DFT results

At the GGA-PBEsol level, Mn$_{\mathrm{Cu}}$ in Al$_{5}$CuHf (P4/mmm) (substitution level 1/4) shows a near-Fermi-level density of states (DOS, window half-width ≈ 0.4 eV) of 0.367 states/eV per atom. At the HSE level, neutral Zr$_{\mathrm{Ge}}$ in GeSi$_{3}$TiZr (C222$_{1}$) (36 atoms/cell) shows a near-Fermi-level density of states (DOS, window half-width ≈ 0.4 eV) of 0.322 states/eV per atom. At the GGA-PBEsol level, Pt substituting for Au (6-fold site) in Au7ZnIn2Sb2 (Fmmm) (1 in 14) (remark: doubtful: it relaxed to a cell whose proportions differ from the given one's by over 8%) shows a near-Fermi-level density of states (DOS, window half-width ≈ 0.4 eV) of 0.352 states/eV per atom. According to LDA, ordered Cr$_{3}$Sn$_{0.5}$Si$_{0.5}$ (Pm-3) has a near-Fermi-level density of states (DOS, window half-width ≈ 0.4 eV) of 0.830 states/eV per atom. According to SCAN+rVV10, Ge$_{4}$Ir$_{3}$Zr (Pm) has a near-Fermi-level density of states (DOS, window half-width ≈ 0.4 eV) of 0.446 states/eV per atom. At the r²SCAN level, Al$_{\mathrm{Fe}}$ in FeMnNi$_{4}$Pt$_{2}$ (C2/m) (substitution level 1/4) shows a near-Fermi-level density of states (DOS, window half-width ≈ 0.4 eV) of 0.844 states/eV per atom, a spin polarization P close to the Fermi level of -53.57 %, a net spin magnetisation per cell of 37.78 Bohr magnetons and a largest single-site spin moment (m$_{max}$) of 3.681 Bohr magnetons. At the r²SCAN+rVV10 level, Ni$_{\mathrm{Ru}}$ (site 1 of 4) in ordered Ta$_{0.75}$Nb$_{0.25}$Ru (P4/mmm) (x_Ni = 6.25%) shows a near-Fermi-level density of states (DOS, window half-width ≈ 0.4 eV) of 0.770 states/eV per atom. At the TM level, Mg$_{\mathrm{Ti}}$ (site 1 of 2) in AlC$_{2}$CrTi$_{4}$ (P-6m2) (x_Mg = 6.25%) shows a near-Fermi-level density of states (DOS, window half-width ≈ 0.4 eV) of 0.623 states/eV per atom, a spin polarization P close to the Fermi level of 11.23 %, a net spin magnetisation per cell of 8.514 Bohr magnetons and a largest single-site spin moment (m$_{max}$) of 2.719 Bohr magnetons. According to r²SCAN+SOC, Zr$_{\mathrm{Al}}$ (site 1 of 2) in D022 Al$_{3}$Ti (substitution level 1/27) has a near-Fermi-level density of states (DOS, window half-width ≈ 0.4 eV) of 0.447 states/eV per atom. At the rVV10 level, neutral V$_{\mathrm{S}}$ (next to 3 W) in S$_{2}$Se$_{2}$TaW (R3m) (24 atoms/cell) shows a near-Fermi-level density of states (DOS, window half-width ≈ 0.4 eV) of 0.433 states/eV per atom. According to r²SCAN+rVV10, neutral V$_{\mathrm{S}}$ (site 1 of 8) in NbS$_{8}$SnW$_{2}$ (P3m1) (36 atoms/cell) has a near-Fermi-level density of states (DOS, window half-width ≈ 0.4 eV) of 0.259 states/eV per atom. According to GGA-PBEsol, Ni$_{\mathrm{Pd}}$ in IrPdRh$_{6}$ (P4/mmm) (substitution level 1/4) has a near-Fermi-level density of states (DOS, window half-width ≈ 0.4 eV) of 1.304 states/eV per atom. At the HSE level, CO$_{4}$Ti$_{8}$ (P-4m2) shows a near-Fermi-level density of states (DOS, window half-width ≈ 0.4 eV) of 0.462 states/eV per atom. According to HSE, CaHf$_{3}$N$_{4}$ (P6$_{3}$/mmc) has a near-Fermi-level density of states (DOS, window half-width ≈ 0.4 eV) of 0.205 states/eV per atom. According to LDA, neutral Au$_{\mathrm{In}}$ in AlAu$_{2}$InPd$_{2}$Ti$_{2}$ (P-4m2) (32 atoms/cell) has a near-Fermi-level density of states (DOS, window half-width ≈ 0.4 eV) of 0.662 states/eV per atom. According to HSE03, MoSiZr (Pnma) has a near-Fermi-level density of states (DOS, window half-width ≈ 0.4 eV) of 0.378 states/eV per atom. According to GGA-PBEsol, AgBiSn (F-43m) has a near-Fermi-level density of states (DOS, window half-width ≈ 0.4 eV) of 0.382 states/eV per atom. According to HSE, Sn substituting for Al (next to 2 Ag and 10 Al) in AgAl7 (Fm-3m) (1 in 28) has a near-Fermi-level density of states (DOS, window half-width ≈ 0.4 eV) of 0.301 states/eV per atom. According to r²SCAN+rVV10, A15 V3Pt (Pm-3n) has a near-Fermi-level density of states (DOS, window half-width ≈ 0.4 eV) of 1.142 states/eV per atom. At the r²SCAN+D3(BJ) level, Fe$_{2}$Te (P-3m1) shows a near-Fermi-level density of states (DOS, window half-width ≈ 0.4 eV) of 0.491 states/eV per atom, a spin polarization P close to the Fermi level of -31.24 % and a largest single-site spin moment (m$_{max}$) of 2.969 Bohr magnetons. According to r²SCAN+SOC, C15 Co$_{2}$Ti (Fd-3m) has a near-Fermi-level density of states (DOS, window half-width ≈ 0.4 eV) of 1.326 states/eV per atom. According to HSE12, In$_{\mathrm{Mg}}$ in Ga$_{2}$Mg (I4/mmm) (substitution level 1/9) has a near-Fermi-level density of states (DOS, window half-width ≈ 0.4 eV) of 0.340 states/eV per atom. At the HISS level, Tl$_{\mathrm{Ga}}$ in Al$_{3}$Ba$_{5}$Ga$_{2}$Sn (P-6m2) (substitution level 1/6) shows a near-Fermi-level density of states (DOS, window half-width ≈ 0.4 eV) of 0.328 states/eV per atom. According to r²SCAN, B2 CoFe (Pm-3m) has a near-Fermi-level density of states (DOS, window half-width ≈ 0.4 eV) of 0.441 states/eV per atom, a spin polarization P close to the Fermi level of -39.95 % and a largest single-site spin moment (m$_{max}$) of 3.031 Bohr magnetons. Measurements on it find an ordered moment of 2.9 μB (for Fe).